Simulation summary

Within PBE+D3(BJ), a neutral Zr interstitial in ZrTiSe4 (space group P2/m) (under +2.4% of biaxial strain in the (100) plane, 24-atom cell) is found to have a largest displacement of a host atom of 0.171 Å.